Task: estimate the r2SCAN+rVV10 result for Be8O2N3F3 in P-3m1.
Answer: density 2.90 g/cm³, energy above competing phases 26 meV/atom and cohesive energy 5.68 eV/atom

Task: estimate the r2SCAN meta-GGA result for BeSiP2 in P-4m2, no. 115.
Answer: density 2.47 g/cm³ and energy above competing phases 8 meV/atom

Task: estimate the r2SCAN+D4 result for silver(I) sulfide in I4_1/amd, no. 141.
Answer: density 6.82 g/cm³, energy above competing phases 24 meV/atom and states at Fermi level 0.03 per eV per atom
When Ag2S (P21/c) is measured, the density is 7.23 g/cm³ (298 K).

Q: What does r2SCAN+rVV10 give for potassium bromoplatinate in P2_1/c, no. 14?
A: The density is 4.71 g/cm³, the energy above competing phases is -93 meV/atom and the cohesive energy is 3.02 eV/atom.
In experiments on K2PtBr6 (Fm-3m), the density is 4.66 g/cm³.

Q: What does r2SCAN meta-GGA give for Rh5Be4Ge in C2/m, no. 12?
A: The density is 9.21 g/cm³, the cohesive energy is 5.30 eV/atom and the states at Fermi level is 0.247 per eV per atom.

Q: What does r2SCAN meta-GGA give for iron palladium in I4_1/amd, no. 141?
A: The density is 9.79 g/cm³, the energy above competing phases is 53 meV/atom, the cohesive energy is 4.45 eV/atom and the states at Fermi level is 0.99 per eV per atom.

Q: What does DFT (PBE) give for TbGa2 in P6/mmm, no. 191?
A: The density is 7.78 g/cm³, the energy above competing phases is -34 meV/atom and the states at Fermi level is 0.41 per eV per atom.

Q: What does r2SCAN+rVV10 give for CaGe2Cl4 in P-3m1, no. 164?
A: The density is 2.78 g/cm³, the energy above competing phases is 45 meV/atom and the cohesive energy is 3.80 eV/atom.

Task: estimate the r2SCAN+rVV10 result for Ca2Cl3 in P63mc.
Answer: density 2.55 g/cm³, energy above competing phases 45 meV/atom and cohesive energy 4.16 eV/atom

Q: What does r2SCAN+rVV10 give for magnesium indium selenide in I-42m, no. 121?
A: The density is 4.82 g/cm³ and the cohesive energy is 3.46 eV/atom.

Q: What does r2SCAN+D3 give for ScTeI in Pmmn?
A: The density is 4.92 g/cm³ and the energy above competing phases is 7 meV/atom.

Q: What does r2SCAN meta-GGA give for Na2ZnV2O7 in P-42_1m, no. 113?
A: The density is 3.14 g/cm³, the energy above competing phases is 12 meV/atom and the cohesive energy is 5.08 eV/atom.

Q: What does r2SCAN meta-GGA give for HfFeP in P-62m, no. 189?
A: The density is 10.49 g/cm³, the energy above competing phases is -17 meV/atom, the cohesive energy is 5.78 eV/atom and the states at Fermi level is 0.28 per eV per atom.

Q: What does r2SCAN meta-GGA give for scheelite-type yttrium arsenate?
A: The density is 5.41 g/cm³ and the cohesive energy is 5.67 eV/atom.
As measured, YAsO4 (chernovite, I41/amd) has a density of 4.866 g/cm³ (single crystal, calculated from X-ray cell).

Q: What does r2SCAN+U give for VReF6 in P4/mmm?
A: The density is 4.59 g/cm³.

Task: estimate the DFT (PBE) result for SrAl2O4 in P6322.
Answer: density 3.39 g/cm³, energy above competing phases 46 meV/atom and cohesive energy 5.99 eV/atom

Q: What does r2SCAN+U give for MnGe(BO3)2 in R-3, no. 148?
A: The density is 4.42 g/cm³ and the energy above competing phases is -13 meV/atom.

Task: estimate the r2SCAN+rVV10 result for Na3Ni5O10Br2 in P1, no. 1.
Answer: density 3.93 g/cm³ and cohesive energy 4.18 eV/atom

Task: estimate the DFT (PBE) result for LiBa2As in P63/mmc.
Answer: density 3.83 g/cm³, cohesive energy 2.78 eV/atom and states at Fermi level 0.77 per eV per atom

Task: estimate the r2SCAN meta-GGA result for Ba4Nb2O9 in P-3m1, no. 164.
Answer: density 5.74 g/cm³ and cohesive energy 6.22 eV/atom

Q: What does r2SCAN+rVV10 give for TaNiAl in Cmcm, no. 63 (treated as non-magnetic)?
A: The density is 10.75 g/cm³, the cohesive energy is 6.14 eV/atom and the states at Fermi level is 0.742 per eV per atom.

Q: What does r2SCAN meta-GGA give for Pt2IrSi in C2/m, no. 12 (treated as non-magnetic)?
A: The density is 17.54 g/cm³, the cohesive energy is 6.23 eV/atom and the states at Fermi level is 0.524 per eV per atom.

Q: What does DFT (PBE) give for TbCoGa in Pnma, no. 62?
A: The density is 8.95 g/cm³, the energy above competing phases is 20 meV/atom and the states at Fermi level is 0.84 per eV per atom.

Q: What does r2SCAN meta-GGA give for AgV3S6 in P31m?
A: The density is 3.75 g/cm³, the energy above competing phases is 30 meV/atom and the cohesive energy is 4.39 eV/atom.

Q: What does r2SCAN meta-GGA give for Fe4Co4Rh in P4/mbm, no. 127?
A: The density is 8.75 g/cm³, the energy above competing phases is 19 meV/atom, the cohesive energy is 4.96 eV/atom and the states at Fermi level is 0.56 per eV per atom.

Q: What does r2SCAN+rVV10 give for BaPtTe2 in Cmcm, no. 63?
A: The density is 7.32 g/cm³, the cohesive energy is 4.39 eV/atom and the states at Fermi level is 0.135 per eV per atom.

Q: What does r2SCAN meta-GGA give for Lu4PdGa12 in Im-3m, no. 229?
A: The density is 9.02 g/cm³, the energy above competing phases is -17 meV/atom, the cohesive energy is 3.84 eV/atom and the states at Fermi level is 0.16 per eV per atom.

Q: What does r2SCAN meta-GGA give for Mn3Ir4 in Cmmm, no. 65?
A: The density is 16.16 g/cm³, the energy above competing phases is 17 meV/atom, the cohesive energy is 5.85 eV/atom and the states at Fermi level is 0.59 per eV per atom.

Q: What does r2SCAN meta-GGA give for γ-triphosphorus pentanitride?
A: The density is 3.61 g/cm³, the energy above competing phases is 88 meV/atom and the cohesive energy is 4.60 eV/atom.
In the lab, P3N5 (Imm2) shows a density of 3.65 g/cm³ (γ).

Task: estimate the DFT (PBE) result for ThAs2O7 in Cmcm.
Answer: density 3.95 g/cm³, energy above competing phases -46 meV/atom and cohesive energy 5.43 eV/atom
In experiments on ThAs2O7 (β, orthorhombic), the density is 5.6 g/cm³.

Task: estimate the r2SCAN+U result for BaNiTeO6 in P312.
Answer: density 5.40 g/cm³

Task: estimate the DFT (PBE) result for chromium(III) borate in C2/m, no. 12.
Answer: density 4.18 g/cm³, energy above competing phases 127 meV/atom and cohesive energy 5.99 eV/atom